DFT results

Crystal, Symmetry, System, Theory, Result
cotunnite PbCl2, Pnma, "(100) surface, 7.7 Å film", r²SCAN, surface energy 0.2 J/m²
Sn₃PtIr₂Ru₃Ti₃, Imm2, -, SG4, volume 15 Å³ per atom